{"compound": "Li4NiPtO6", "space_group": "C2", "method": "r2SCAN+U", "Bader partial charge averaged over Li sites [e]": 0.90, "Bader partial charge averaged over Ni sites [e]": 1.51, "Bader partial charge averaged over Pt sites [e]": 1.58, "Bader partial charge averaged over O sites [e]": -1.12}
{"compound": "Rb2PbP4O12", "space_group": "I-4", "method": "r2SCAN", "Bader partial charge averaged over Rb sites [e]": 0.90, "Bader partial charge averaged over Pb sites [e]": 1.60, "Bader partial charge averaged over P sites [e]": 3.85, "Bader partial charge averaged over O sites [e]": -1.57}
{"compound": "C20H20S2", "space_group": "No. 2", "method": "r2SCAN+rVV10", "Bader partial charge averaged over C sites [e]": -0.03, "Bader partial charge averaged over H sites [e]": 0.01, "Bader partial charge averaged over S sites [e]": 0.22}
{"compound": "Ti5Si2Sb2", "space_group": "No. 64", "method": "r2SCAN", "Bader partial charge averaged over Ti sites [e]": 1.22, "Bader partial charge averaged over Si sites [e]": -1.66, "Bader partial charge averaged over Sb sites [e]": -1.38}
{"compound": "VNi14Si (vanadium nickel silicide)", "space_group": "No. 123", "method": "r2SCAN", "Bader partial charge averaged over V sites [e]": 1.14, "Bader partial charge averaged over Ni sites [e]": -0.11, "Bader partial charge averaged over Si sites [e]": 0.44}
{"compound": "Cs2Pa3OsO12 (cesium protactinium osmium oxide)", "space_group": "No. 166", "method": "r2SCAN", "Bader partial charge averaged over Cs sites [e]": 0.92, "Bader partial charge averaged over Pa sites [e]": 3.00, "Bader partial charge averaged over Os sites [e]": 2.86, "Bader partial charge averaged over O sites [e]": -1.14}
{"compound": "Nb4WIr5 intermetallic", "space_group": "No. 123", "method": "r2SCAN", "Bader partial charge averaged over Nb sites [e]": 1.20, "Bader partial charge averaged over W sites [e]": 0.97, "Bader partial charge averaged over Ir sites [e]": -1.16}
{"compound": "Tl6SeO12", "space_group": "R-3", "method": "r2SCAN", "Bader partial charge averaged over Tl sites [e]": 1.67, "Bader partial charge averaged over Se sites [e]": 2.80, "Bader partial charge averaged over O sites [e]": -1.07}